First-principles data

Compound	Space group	System	Functional	Surface energy γ [J/m²]
Ni5Ga4Al	P4/mmm	(110) surface, 4.1 Å film	GGA-PBEsol	1.45